| crystal | symmetry | case | functional | result |
|---|---|---|---|---|
| wurtzite GaN | P63mc | Cd on Ga's site next to In on Ga's site, charge +1, spin 1, about C1 symmetry, nucleus: Ga with 4 N at 1.94 Å, 3.9 Å from the atom with the most spin | r2SCAN on HSE06 geometries | C_Q(⁶⁹Ga) 6.37 MHz; spin-up minus spin-down electron count in the atom's Voronoi cell -0.003 electrons |
| monoclinic Ga2O3 | - | Ca–Ti complex (Ca_Ga–Ti_Ga), charge +1, spin 1/2, on the Ga site with 6 O at a mean 2.00 Å and the Ga site with 6 O at a mean 2.00 Å, about C1 symmetry, nucleus: Ga with 4 O at 1.80 to 1.91 Å, 1.91 Å from the atom with the most spin | DFT-HSE06 | C_Q(⁶⁹Ga) 36.9 MHz; EFG asymmetry parameter η 0.29; spin-up minus spin-down electron count in the atom's Voronoi cell -0.005 electrons; integrated s spin density inside the atomic PAW sphere -0.004 electrons; PAW-sphere p spin population of the atom -0.009 electrons; d contribution to the site's PAW-sphere spin magnetisation 0.005 electrons |